First-principles data

PBE+rVV10L gives Ti2NbVO8 (titanium niobium vanadium oxide) (Immm) a mean density of states in a window of roughly ±0.4 eV centred on EF of 0.352 states/eV per atom, a degree of spin polarisation around EF of 75.47 % and a largest on-site spin moment of 1.495 Bohr magnetons.
r2SCAN+rVV10 predicts that ZrTe2 (zirconium ditelluride) (Cmc21) has a mean density of states in a window of roughly ±0.4 eV centred on EF of 0.225 states/eV per atom and an energy per atom referenced to the Cmce structure of -6.30 meV/atom.
r²SCAN predicts that MoV3O8 (molybdenum vanadium oxide) (C2/m) has a mean density of states in a window of roughly ±0.4 eV centred on EF of 0.409 states/eV per atom, a degree of spin polarisation around EF of 94.24 % and a largest on-site spin moment of 1.208 Bohr magnetons.
PBEsol gives NbWV2O8 (niobium tungsten vanadium oxide) (Cmm2) (under biaxial strain of +2.4% in the (100) plane, other dimensions fixed) a mean density of states in a window of roughly ±0.4 eV centred on EF of 0.478 states/eV per atom, a degree of spin polarisation around EF of 26.63 %, a largest on-site spin moment of 1.715 Bohr magnetons, a ΔE vs. the undeformed cell of 21.19 meV/atom and a ⟨σ∥⟩ (tension positive) of 10.85 GPa.
PBE predicts that the Fe-Co-Ni compound Fe3Co2Ni7 (Pmmm) (-2% biaxial strain parallel to (001)) has a mean density of states in a window of roughly ±0.4 eV centred on EF of 0.827 states/eV per atom, a degree of spin polarisation around EF of -55.18 %, a largest on-site spin moment of 2.781 Bohr magnetons, a ΔE vs. the undeformed cell of 7.477 meV/atom and a ⟨σ∥⟩ (tension positive) of -5.548 GPa.
optB86b-vdW predicts that Ag8 Rb2 Se3 Te3 (Pmm2) has a mean density of states in a window of roughly ±0.4 eV centred on EF of 0.353 states/eV per atom.
PBE predicts that C3 Ge1 Si3 Sn1 (Pm) (uniaxial [001] strain of +1.5%, laterally clamped) has a mean density of states in a window of roughly ±0.4 eV centred on EF of 0.129 states/eV per atom, a ΔE vs. the undeformed cell of 2.531 meV/atom and a uniaxial stress (tension positive) of 3.949 GPa.
RPBE predicts that MoSnSe4 (molybdenum tin selenide) (Imma) has a mean density of states in a window of roughly ±0.4 eV centred on EF of 0.540 states/eV per atom.
PBE predicts that the Cu-In-Al compound CuInAl (Amm2) has a mean density of states in a window of roughly ±0.4 eV centred on EF of 0.347 states/eV per atom.
rev-vdW-DF2 gives Ta5P6 (tantalum phosphide) (P63/mcm) (+2.25% biaxial strain parallel to (10-10)) a mean density of states in a window of roughly ±0.4 eV centred on EF of 0.425 states/eV per atom.
LAK gives InAg3O2 (Cmme) a mean density of states in a window of roughly ±0.4 eV centred on EF of 0.091 states/eV per atom.
PBEsol gives Ge3 Pb7 Sn2 (P3m1) a mean density of states in a window of roughly ±0.4 eV centred on EF of 0.336 states/eV per atom.
PBEsol predicts that E-phase TiNiSi has a mean density of states in a window of roughly ±0.4 eV centred on EF of 0.534 states/eV per atom.
SCAN predicts that Al (R-3m) has a mean density of states in a window of roughly ±0.4 eV centred on EF of 0.200 states/eV per atom.
PBE predicts that C2 Sn1 Ti3 (P63/mmc) (fixed Ti3C2Ge cell) has a mean density of states in a window of roughly ±0.4 eV centred on EF of 0.306 states/eV per atom.
r²SCAN gives Si7C6Ge (Cm) (at 4 GPa) a mean density of states in a window of roughly ±0.4 eV centred on EF of 0.145 states/eV per atom.
LDA gives CoNi4Si10 (cobalt nickel silicide) (Immm) a mean density of states in a window of roughly ±0.4 eV centred on EF of 0.223 states/eV per atom.
rSCAN gives Nb3WO8 (niobium tungsten oxide) (Cmmm) (external pressure of 6 GPa) a mean density of states in a window of roughly ±0.4 eV centred on EF of 0.406 states/eV per atom.
r²SCAN gives RuCo3PtSi10 (ruthenium cobalt platinum silicide) (Cm) (external pressure of 12 GPa) a mean density of states in a window of roughly ±0.4 eV centred on EF of 0.214 states/eV per atom.
PBE predicts that the Au-Cu-Sn compound AuCuSn2 (C2/m) (uniaxial strain ∥ [001]: -3%) has a mean density of states in a window of roughly ±0.4 eV centred on EF of 0.373 states/eV per atom and a uniaxial stress (tension positive) of -4.022 GPa.
r2SCAN+rVV10 gives cubic palladium diselenide (+3% biaxial strain parallel to (001)) a mean density of states in a window of roughly ±0.4 eV centred on EF of 0.542 states/eV per atom.
PBEsol gives C2 Ge1 Sn3 (P3m1) (external pressure of 4 GPa) a mean density of states in a window of roughly ±0.4 eV centred on EF of 0.189 states/eV per atom.
r²SCAN predicts that simple cubic bismuth (Pm-3m) (P21/m symmetry prior to optimization) has a mean density of states in a window of roughly ±0.4 eV centred on EF of 0.593 states/eV per atom and an energy per atom referenced to the Pm-3m structure of -1.12 meV/atom.
PBE+D3(BJ) predicts that MoAsI (Pnma) (at 4 GPa) has a mean density of states in a window of roughly ±0.4 eV centred on EF of 0.549 states/eV per atom.